{"compound": "orthorhombic Ag2F5LiNa2", "space_group": "Imm2", "method": "SevenNet-0 (machine-learned potential)", "remark": "doubtful: the cell and its end members may not have kept one structure", "energy of mixing from Na3Ag2F5 and Li3Ag2F5 in the Immm structure [meV/atom]": 3.709}